Simulation summary

HSE06-D3(BJ)//r2SCAN+rVV10 with a CCSD(T) cluster correction gives the etch step (*CH2)SiF(CH3)2 + HCl(g) → *CH3 + SiClF(CH3)2(g) (HCl breaking the last Si-C back bond) on low-cristobalite SiO₂(101) carrying 4.9 single silanol (≡Si–OH) sites per nm² (1.63 nm² cell) (remark: not checked against measurements) an energy change on adsorption of the intact reactant (negative if bound) of -0.39 eV, an energy of reaction for infinitely separated reactants and products of -0.57 eV, a final-state energy relative to the separated reactants (products still adsorbed) of -1.02 eV and a desorption energy of the gas-phase product of 0.45 eV.